At the PBEsol level, the band of the bend of OH bonded to three La (the 2nd highest in wavenumber of 6 such; one mode per cell) on hydroxylated hexagonal La2O3(0001), with 10.0 OH per nm² (1.2 nm² cell) (remark: not checked against measurements; one of several forms of this termination; rough, from few k-points) shows an IIR per cell (in-plane, x + y) of 94 km/mol.
At the r2SCAN+rVV10 level, the reaction O-H* + RuO4 → O-RuO3(OH)* on OH-terminated disordered RuO2 layer on Ru(0001) at 3.8 OH/nm², modelling native ruthenium oxide (1.57 nm² surface unit cell) (remark: this method missed its lab check on barriers; one patch of a glass that a learned potential made) shows a transition-state energy relative to the separated reactants of -1.80 eV.
According to rev-vdW-DF2//r2SCAN+rVV10, the reaction HfCp2Cl2 → Hf(C5H5)2Cl* + Cl* (HfCp2Cl2 = dichlorobis(cyclopentadienyl)hafnium) on a-TiO2 with an OH site density of 4.1 sites/nm² (1.46 nm² surface unit cell) (remark: not checked against measurements; one patch of a glass that a learned potential made) has an energy of the adsorbed products relative to the separated reactants, with surface annealing of -1.20 eV.
According to HSE06 on r2SCAN geometries, an In atom (bonded to 5 O; 3.58 Å from the defect) at interstitial H (charge +1; as a hydroxyl; nearest metals In at 2.7 Å, Zn at 2.8 Å, In at 2.8 Å, In at 3.1 Å and In at 3.1 Å) in non-crystalline InGaZnO4 formed by cooling at 270 kelvin per picosecond (remark: such values missed their lab check, which had only other elements; a learned potential made the glass; includes a lasting rearrangement of the glass; the sign means little, as η is near 1) has a ¹¹⁵In C_Q of 289 MHz.
According to RPBE//rev-vdW-DF2, SiH3I(a) → SiH3(a) + I(a) on NiSi(111)-Ni/Si (remark: the saddle is mainly another motion than the bond's breaking) has an ETS relative to the gas-phase reactant of 0.48 eV.
At the PBEsol level, Ga-substituted Al0.67Sc0.33N in the layered hexagonal phase, kept flat, with Ga at 16.7% cation-site occupancy (in-plane cell vectors of the wurtzite phase's (0001) plane scaled by +3% biaxial strain, one special quasi-random Al24Sc16Ga8N48 cell) (remark: not checked against measurements) shows an energy relative to the wurtzite film of 77.5 meV per formula unit.
At the PBEsol level, AlN (wurtzite), La content 16.7% of cation sites ((0001) thin film under -1% biaxial strain, one quasirandom Al40La8N48 supercell, monodomain state) (remark: not checked against measurements) shows a piezoelectric stress coefficient e33 of 1.16 C/m2, a piezoelectric stress coefficient e31 of -0.68 C/m2, a piezoelectric stress coefficient e15 of -0.67 C/m2 and an e31,f piezoelectric coefficient of a substrate-clamped film of -1.10 C/m2.
According to PBEsol, wurtzite-structure Al0.75Sc0.25N containing 2.08 at.% zinc and 2.08 at.% hafnium relative to total cations (stress-free, Al34Sc12HfZnN48 SQS supercell, one configuration, monodomain) (remark: not checked against measurements) has a stiffness coefficient C11 of 305 GPa, a stiffness coefficient C12 of 145 GPa, a stiffness coefficient C13 of 129 GPa, a stiffness coefficient C33 of 221 GPa and a stiffness coefficient C44 of 95 GPa.
At the r2SCAN-D4//PBE0-D3(BJ) level, the gas-phase reaction [GaH3]2 → 2 GaH3 (remark: not checked against measurements) shows an enthalpy change of dissociation at 298 K of 118.5 kJ mol⁻¹.
According to LAK on r2SCAN geometries, an In atom (neighbours O at 2.06, 2.12, 2.16, 2.18 and 2.29 Å; nearest metal In at 3.07 Å; 2.04 Å from the defect) with the most spin in its sphere at an O vacancy (charge +1; the missing O was bonded to 3 In and 1 Zn; nearest metals In at 2.0 Å, Zn at 2.1 Å, In at 2.3 Å, In at 2.3 Å and In at 3.7 Å) in amorphous In-Ga-Zn-O (In:Ga:Zn = 2:1:1) (remark: not checked against measurements; a learned potential made the glass; it may ionize in a larger cell; the isotropic part lacks core polarization; this form is never the stable one in HSE06) has an isotropic hyperfine interaction with the indium-115 nucleus of 1252 MHz, a ¹¹⁵In hyperfine coupling tensor principal component (smallest in magnitude) of 1210 MHz, a ¹¹⁵In hyperfine coupling tensor principal component (intermediate in magnitude) of 1211 MHz and a largest-magnitude eigenvalue of the In-115 hyperfine matrix of 1334 MHz.
At the ωB97M-V//PBE0-D3(BJ) level, the gas-phase reaction B(NH2)3 → B(NH2)2 + NH2 (remark: not checked against measurements) shows a DH_298 (bond dissociation enthalpy) of 527.4 kJ mol⁻¹, a ΔrG (298 K, 1 bar) of 484 kJ mol⁻¹, a ΔrG (500 K, 1 bar) of 452 kJ mol⁻¹ and a ΔrG (700 K, 1 bar) of 420 kJ mol⁻¹.
According to rev-vdW-DF2, the band of the Ru-O stretch of O bonded to Mo and Ru (the lower in wavenumber of 2 such; one mode per cell) at the reacting site after the step MoO2Cl2 → MoO2Cl* + Cl* on clean Ru(0001) (1.0 nm² supercell) (remark: such values missed their lab check in r2SCAN+rVV10; the product may have lower forms) has a harmonic frequency of 377 cm^-1.
According to PBEsol ΔSCF on r2SCAN+rVV10 geometries, a C atom (bonded to H, C and S; one of 2 alike) of intact adsorbed thiophene on clean Cu(111) (coverage 1.14 × 10¹⁴ cm⁻²) (remark: not checked against measurements) has a core-level C 1s binding-energy shift (relative to C bonded to H, C and S in gaseous thiophene, after adding the adsorbate-free surface's work function) of -1.09 eV.
At the B3LYP-D4/C-PCM level, the reaction of the H2F3⁻ anion with GeH2(SiH3)–SiH3 (model compound for SiGe) that cleaves the Ge–Si linkage in water (direct mechanism with no adduct intermediate, 3 additional explicit waters, etchant concentration 1 mol/L) (remark: this method missed its lab check; ωB97M-V's barriers for Ge and SiGe are far above those from measured etch rates) shows a free-energy increase ΔG at 25 °C between the two states identified by ωB97M-V as setting the barrier of 179.5 kJ mol⁻¹.
At the r2SCAN+rVV10 on rescaled PBEsol geometries level, a (243) slab of iridium [Fm-3m] (off-cut from (111), not reconstructed) (remark: not checked against measurements) shows a surface energy γ of 3.34 J/m^2.
At the r2SCAN+rVV10//rev-vdW-DF2 level, an adsorbed layer of nitrogen atoms on the Si termination of C49-TiSi2(021) (lattice constants a < c < b) (1.36 nm² surface supercell) (remark: not checked against measurements) shows a ΔEf per adsorbate at 0.7 nm^-2 vs. N2(g), mean of -1.44 eV, a ΔEf per adsorbate at 2.2 nm^-2 vs. N2(g), mean of -1.43 eV, a ΔEf per adsorbate at 3.7 nm^-2 vs. N2(g), mean of -1.42 eV and a ΔEf per adsorbate at 5.9 nm^-2 vs. N2(g), mean of -1.26 eV.